Simulation summary

KICl4 in I4/mcm, no. 140 | r²SCAN+rVV10 | valence-band separation Ev1 − Ev2 0.00 eV
RbAuGa2Br8 in P-3, no. 147 | r²SCAN+rVV10 | valence-band separation Ev1 − Ev2 0.00 eV
K2CuNbS4 in Fddd, no. 70 | r²SCAN+rVV10 | valence-band separation Ev1 − Ev2 0.36 eV
Sr3Ca2(PO4)3F in P1, no. 1 | DFT-r2SCAN | valence-band separation Ev1 − Ev2 0.01 eV